Calculated properties

Compound  Symmetry  Theory  Magnetic moment per atom [μ_B/atom]
O₁₅Sc₁₆  R3̄m  r2SCAN+rVV10  0.00
BaBeF₃H  Pnma  DFT-r2SCAN  0.00
HgS₂Se₂Y₂  P3̄m1  r2SCAN+rVV10  0.00
Sc2Hf4Ta2C7  P-3m1  DFT-r2SCAN  0.00
Ge₄S₆Si  Cc  r2SCAN+D4  0.00
Au₂Ba₂Ge  Cmcm  DFT-r2SCAN  0.00
Bi₂O₂S  I4/mmm  r2SCAN+rVV10  0.00
Bi₄Br₁₀Ca₁₂Se₂Sr  I4/mmm  DFT-r2SCAN  0.00
Al₂CuSbTe₂  I4̄m2  r2SCAN+rVV10  0.00
Cd₃STe₂  P3m1  r2SCAN+rVV10  0.00
Cs₂Ge₂Se₅  I4̄2m  r2SCAN+rVV10  0.00
ScPdSn  F-43m  DFT-r2SCAN  0.00